[LAK] Hf2PbC in P63/mmc: density of states within about 0.2 eV of the Fermi level = 0.349 states/eV per atom
[HSE12s] TiSn3SSe7 in Pm, No. 6, -2.4% equibiaxial strain in (001): density of states within about 0.4 eV of the Fermi level = 0.160 states/eV per atom
[PBEsol] Al7P2AsSb4 in R3m, No. 160 (remark: doubtful: the gap is so narrow that the bands may be inverted): hole mass (harmonic mean over directions) = 0.234 m_e
[MS-PBEl] TlKIn2O2 in Cm, No. 8, with the lattice vectors of CsKIn2O2 (remark: doubtful: the gap is so narrow that the bands may be crossed or inverted): calculated band gap = 0.13 eV